[DFT (r2SCAN)] Cu [Fm-3m, #225], W_Cu-C_i pair, 108-site supercell, 1.90 Å apart, sharing 4 host neighbours, C beside 5 Cu: closest C-Cu contact = 1.90 Å